| Formula | System | Functional | Remark | Quadrupole coupling C_Q of ⁷¹Ga [MHz] |
|---|---|---|---|---|
| amorphous InGaZnO$_{4}$ generated with a cooling rate of 3 K/ps | Ga atom (bonded to 4 O; 3.24 Å from the defect) at an O vacancy (charge +2; the missing O was bonded to 1 In and 2 Ga; nearest metals Ga at 2.2 Å, In at 2.5 Å, Ga at 2.7 Å, Ga at 3.2 Å and In at 3.7 Å) | LAK on r2SCAN geometries | such values missed their lab check; a learned potential made the glass; includes a lasting rearrangement of the glass | 30.8 |